tetragonal Fe2PCl (space group P4mm) was studied in rev-vdW-DF2 (remark: doubtful), where its density of states within about 0.4 eV of the Fermi level equals 0.778 states/eV per atom.
Within LAK, monoclinic Hf6TaNbC8 (space group C2/m) (-4.5% (001) biaxial strain) is found to have a density of states within about 0.4 eV of the Fermi level of 0.193 states/eV per atom.
hexagonal TaAl5 (space group P6_322) was studied in DFT (r2SCAN) (remark: doubtful), where its density of states within about 0.4 eV of the Fermi level equals 0.427 states/eV per atom.
Within DFT (PBEsol), orthorhombic ZnBi (space group Pbca) (+0.8% (001) biaxial strain) is found to have a density of states within about 0.4 eV of the Fermi level of 0.155 states/eV per atom, an energy relative to the unstrained cell of 0.724 meV/atom and a mean in-plane stress, positive in tension of 0.599 GPa.
Within DFT (r2SCAN), orthorhombic Ni3AgCu2Sn2 (space group Cmmm) ((100)-plane biaxial strain: +1.6%, cell clamped out of plane) is found to have a density of states within about 0.4 eV of the Fermi level of 0.504 states/eV per atom.
Within DFT (PBE), monoclinic SiGe5Sb8 (space group Pm) is found to have a density of states within about 0.4 eV of the Fermi level of 0.373 states/eV per atom.
Within DFT (PBEsol), tetragonal Sr3MgFe2O6 (space group P4/mmm) is found to have a density of states within about 0.4 eV of the Fermi level of 0.358 states/eV per atom, a spin polarisation near the Fermi level of -71.67 % and a largest spin moment on one atom of 2.741 μB.
tetragonal Ca2Mn2N (space group P4/mmm) (+1% (001) biaxial strain) was studied in DFT (PBEsol), where its density of states within about 0.4 eV of the Fermi level equals 0.855 states/eV per atom.
hexagonal Pd4GeSi (space group P-6) was studied in WC, where its density of states within about 0.4 eV of the Fermi level equals 0.209 states/eV per atom.
trigonal Sc4Mn7Al (space group P-3m1) ([11-20] axis strained by -3%, remaining dimensions unchanged) was studied in SCAN, where its density of states within about 0.4 eV of the Fermi level equals 0.981 states/eV per atom.
cubic Mn4Ni3Pd (space group Im-3m) was studied in AM05, where its density of states within about 0.4 eV of the Fermi level equals 0.811 states/eV per atom and its largest spin moment on one atom equals 3.248 μB.
Within DFT (PBEsol), monoclinic W3MoSi8 (space group P2/m) ([001] axis strained by +2.4%, remaining dimensions unchanged) is found to have a density of states within about 0.4 eV of the Fermi level of 0.135 states/eV per atom, an energy relative to the unstrained cell of 11.19 meV/atom and a uniaxial stress, positive in tension of 10.87 GPa.
Within DFT (PBEsol), orthorhombic gallium antimonide (space group Pmmn) (at the lattice parameters of AlSb) is found to have a density of states within about 0.4 eV of the Fermi level of 0.480 states/eV per atom.
tetragonal WMn (space group P4/mmm) was studied in DFT (r2SCAN), where its density of states within about 0.4 eV of the Fermi level equals 1.030 states/eV per atom and its largest spin moment on one atom equals 1.375 μB.
tetragonal Cd2VO4 (space group I4/mmm) was studied in DFT (PBEsol) (remark: doubtful), where its density of states within about 0.4 eV of the Fermi level equals 0.400 states/eV per atom.
trigonal Ta3Mo2CrN6 (space group P3m1) ((0001)-plane biaxial strain: +1%, cell clamped out of plane) was studied in DFT (PBE), where its density of states within about 0.4 eV of the Fermi level equals 0.453 states/eV per atom.
orthorhombic W2TiMoSe8 (space group Pmm2) (at 1.5 GPa) was studied in DFT (LDA), where its density of states within about 0.4 eV of the Fermi level equals 0.315 states/eV per atom.
monoclinic NbTi3O8 (space group P2/m) was studied in GFN1-xTB (tight binding) (remark: doubtful: the cells may differ in a second way, such as a distortion that only some of them made, so their differences needn't come from the stated change), where its density of states within about 0.4 eV of the Fermi level equals 0.336 states/eV per atom.
Within DFT (r2SCAN), Zr5AgSn3 (space group P63/mcm) is found to have a density of states within about 0.4 eV of the Fermi level of 0.685 states/eV per atom.
orthorhombic Pd2As (space group Cmc2_1) (+1.5% (001) biaxial strain) was studied in DFT (r2SCAN), where its density of states within about 0.4 eV of the Fermi level equals 0.363 states/eV per atom, its energy relative to the unstrained cell equals 2.819 meV/atom and its mean in-plane stress, positive in tension equals 1.984 GPa.
NbMo3Se8 (space group Pm) was studied in r2SCAN+rVV10, where its density of states within about 0.4 eV of the Fermi level equals 0.319 states/eV per atom.
BaMoP2O8 (space group C2/m) (+2% biaxial strain in the (001) plane) was studied in DFT (LDA) (remark: doubtful), where its density of states within about 0.4 eV of the Fermi level equals 0.247 states/eV per atom and its spin polarisation near the Fermi level equals 89.22 %.
Within DFT (PBE), trigonal WMoN2 (space group P3m1) ((0001)-plane biaxial strain: +2.4%, cell clamped out of plane) is found to have a density of states within about 0.4 eV of the Fermi level of 0.751 states/eV per atom, an energy relative to the unstrained cell of 21.50 meV/atom and a mean in-plane stress, positive in tension of 11.29 GPa.
trigonal CrSi4NbN6 (space group P-3m1) was studied in optB86b-vdW, where its density of states within about 0.4 eV of the Fermi level equals 0.337 states/eV per atom, its spin polarisation near the Fermi level equals 34.06 % and its largest spin moment on one atom equals 2.959 μB.
Within DFT (PBEsol), tetragonal Ti2WMoAl12 (space group I4/mmm) (at 6 GPa) is found to have a density of states within about 0.4 eV of the Fermi level of 0.323 states/eV per atom.
Within optB88-vdW, SnZrGe2Se8 (space group Pmm2) (at 8 GPa) is found to have a density of states within about 0.4 eV of the Fermi level of 0.422 states/eV per atom.
monoclinic Mo2Pt4NiSi5 (space group Pm) was studied in DFT (PBEsol), where its density of states within about 0.4 eV of the Fermi level equals 0.464 states/eV per atom.
trigonal Hf2ZrNbS8 (space group P-3m1) was studied in DFT (PBE), where its density of states within about 0.4 eV of the Fermi level equals 0.211 states/eV per atom.
hexagonal LaFe3Si2 (space group P6/mmm) (+2.4% (0001) biaxial strain) was studied in rSCAN, where its density of states within about 0.4 eV of the Fermi level equals 0.722 states/eV per atom, its largest spin moment on one atom equals 2.416 μB and its mean in-plane stress, positive in tension equals 3.341 GPa.
monoclinic Pb6C5 (space group C2/m) was studied in DFT (PBE), where its density of states within about 0.4 eV of the Fermi level equals 0.415 states/eV per atom.
Within DFT (PBE), orthorhombic Co2NiSi6 (space group Cmcm) is found to have a density of states within about 0.4 eV of the Fermi level of 0.272 states/eV per atom and an energy relative to the I4/mmm order of -3.220 meV/atom.
Within BLYP, rhombohedral TaNbCo4 (space group R-3m) (antiferromagnetic order between adjacent (11-20) planes) is found to have a density of states within about 0.4 eV of the Fermi level of 1.470 states/eV per atom and a largest spin moment on one atom of 0.003 μB.